When Mg4RhPt2 (#166) is calculated with DFT-r2SCAN, the ρ × λ (worst axis) is 18.1 ×10⁻¹⁶ Ω m².
When Sr5Ca2Sn3N2 (#65) is calculated with DFT-r2SCAN, the ρ × λ (worst axis) is 405 ×10⁻¹⁶ Ω m².
We ran DFT-r2SCAN on Ni3Cu (I4/mmm) and found that its ρ × λ (worst axis) is 9.21 ×10⁻¹⁶ Ω m² and its transport spin polarization Pt is 60 %.
We ran DFT-r2SCAN on MgPd6P (#148) and found that its ρ × λ (worst axis) is 12.2 ×10⁻¹⁶ Ω m².
When Pd2Bi3 (#167) is calculated with r2SCAN+rVV10, the ρ × λ (worst axis) is 17.0 ×10⁻¹⁶ Ω m².
We ran DFT-r2SCAN on CaCuSi (#187) and found that its ρ × λ (worst axis) is 17.2 ×10⁻¹⁶ Ω m².
We ran DFT-r2SCAN on La2Ni2Zn (#127) and found that its ρ × λ (worst axis) is 19.3 ×10⁻¹⁶ Ω m².
We ran DFT-r2SCAN on Ti2CrB6 (#191) and found that its ρ × λ (worst axis) is 22.3 ×10⁻¹⁶ Ω m² and its transport spin polarization Pt is 2 %.
When Mg2AgIn (#123) is calculated with DFT-r2SCAN, the ρ × λ (worst axis) is 10.7 ×10⁻¹⁶ Ω m².
When BaLaSi2 (Amm2) is calculated with DFT-r2SCAN, the ρ × λ (worst axis) is 85.0 ×10⁻¹⁶ Ω m².
We ran DFT-r2SCAN on NiRh2B (Pnma) and found that its ρ × λ (worst axis) is 17.1 ×10⁻¹⁶ Ω m² and its transport spin polarization Pt is 38 %.
We ran DFT-r2SCAN on BaNiNp2S4 (Cmcm) and found that its ρ × λ (worst axis) is 246 ×10⁻¹⁶ Ω m² and its transport spin polarization Pt is 100 %.
When MgPtO2 (#65) is calculated with DFT-r2SCAN, the ρ × λ (worst axis) is 346 ×10⁻¹⁶ Ω m² and the transport spin polarization Pt is 2 %.
When IrZnGe2 (#63) is calculated with DFT-r2SCAN, the ρ × λ (worst axis) is 27.2 ×10⁻¹⁶ Ω m².
When NiCu5Al2 (#55) is calculated with DFT-r2SCAN, the ρ × λ (worst axis) is 9.06 ×10⁻¹⁶ Ω m².
When Ti3InAl2 (#123) is calculated with DFT-r2SCAN, the ρ × λ (worst axis) is 39.5 ×10⁻¹⁶ Ω m².
When Pt5InSi (P4/mmm) is calculated with DFT-r2SCAN, the ρ × λ (worst axis) is 15.9 ×10⁻¹⁶ Ω m².
We ran DFT-r2SCAN on ScPdPtCu (I-4m2) and found that its ρ × λ (worst axis) is 17.9 ×10⁻¹⁶ Ω m².
We ran DFT-r2SCAN on Sc5Ru4Au (P4/mmm) and found that its ρ × λ (worst axis) is 14.2 ×10⁻¹⁶ Ω m².
When SrLaRh2O6 (#44) is calculated with DFT-r2SCAN, the ρ × λ (worst axis) is 45.5 ×10⁻¹⁶ Ω m² and the transport spin polarization Pt is -100 %.
When Mg14ZrGa (#38) is calculated with DFT-r2SCAN, the ρ × λ (worst axis) is 20.2 ×10⁻¹⁶ Ω m².
When PdCu3Al4 (P4/mmm) is calculated with DFT-r2SCAN, the ρ × λ (worst axis) is 25.9 ×10⁻¹⁶ Ω m².
When BaRhAs2 (#42) is calculated with DFT-r2SCAN, the ρ × λ (worst axis) is 159 ×10⁻¹⁶ Ω m².
We ran DFT-r2SCAN on Ti3SiC (#63) and found that its ρ × λ (worst axis) is 25.9 ×10⁻¹⁶ Ω m².